First-principles data

CoIrMo₂Ru₂Si₆ (#42) | PET-OMAD-S (machine-learned potential) | lowest q = 0 optical phonon frequency ν_opt (minus sign if imaginary) 124.6 cm-1
Mg-In-Zr-Cu compound MgInZr₈Cu₂ (#139) | hybrid DFT (HSE06) | lowest q = 0 optical phonon frequency ν_opt (minus sign if imaginary) 73.83 cm-1
Ca₂Co₃FeP₂Si₂ (#5), (001) in-plane biaxial strain of +2.4% | PET-MAD-S 1.6 (machine-learned potential) | lowest q = 0 optical phonon frequency ν_opt (minus sign if imaginary) 156.7 cm-1
GeBi2Te4 (R-3m), -1.5% uniaxial strain along [0001] | r2SCAN+rVV10 | lowest q = 0 optical phonon frequency ν_opt (minus sign if imaginary) 26.78 cm-1
Sr-Mg-Ag-Zn compound SrMgAgZn (#160) | MACE-MPA-0 (machine-learned potential) | lowest q = 0 optical phonon frequency ν_opt (minus sign if imaginary) 76.99 cm-1
omega-phase Ti, +1.5% [0001] uniaxial strain | HSEsol | lowest q = 0 optical phonon frequency ν_opt (minus sign if imaginary) 145.3 cm-1
scandium hafnium oxide Sc₂HfO₂ (#71) | DFT (r2SCAN) | lowest q = 0 optical phonon frequency ν_opt (minus sign if imaginary) 96.32 cm-1
PtCo4Pd (P2/m), on the lattice of MnCo4Pd | PET-OMat-S (machine-learned potential) | lowest q = 0 optical phonon frequency ν_opt (minus sign if imaginary) 87.57 cm-1
SrCaSb (I4/mmm), at 6 GPa | DFT (r2SCAN) | lowest q = 0 optical phonon frequency ν_opt (minus sign if imaginary) 69.98 cm-1
magnesium cadmium zinc telluride MgCdZnTe₃ (#8) | DFT (r2SCAN) | lowest q = 0 optical phonon frequency ν_opt (minus sign if imaginary) 42.89 cm-1 | directionally averaged lattice thermal conductivity κL at room temperature 5.940 W/m·K | isotropic average of the lattice thermal conductivity tensor at room temperature in the absence of isotopic disorder 6.090 W/m·K
cesium strontium fluoride Cs₂SrF₄ (#139), (001) in-plane biaxial strain of -1% | DFT (PBEsol) | lowest q = 0 optical phonon frequency ν_opt (minus sign if imaginary) 23.97 cm-1 | mean electronic dielectric constant ε∞ 2.302 | static refractive index n(0) averaged over directions 1.517 | birefringence (ne − no) 0.016
zirconium germanide ZrGe (#63), (001) in-plane biaxial strain of +3% | HSE12 | lowest q = 0 optical phonon frequency ν_opt (minus sign if imaginary) 92.60 cm-1
chromium indium boride Cr₂InB (#194) | PET-OMat-S (machine-learned potential) | lowest q = 0 optical phonon frequency ν_opt (minus sign if imaginary) 64.62 cm-1
WCu2 (P6/mmm), on the lattice of TiCu2 | DFT (LDA) | lowest q = 0 optical phonon frequency ν_opt (minus sign if imaginary) 72.28 cm-1
Ag-Al compound Ag₂Al₅ (#12) | DFT (PBEsol) | lowest q = 0 optical phonon frequency ν_opt (minus sign if imaginary) 65.42 cm-1 | dimensionless electron–phonon coupling λel-ph 0.492 | electron mean free path at room temperature 11.03 nm
Ba-Zn-Ga-Al compound BaZnGa₂Al (#119), +2% [001] uniaxial strain | DFT (r2SCAN) | lowest q = 0 optical phonon frequency ν_opt (minus sign if imaginary) 76.91 cm-1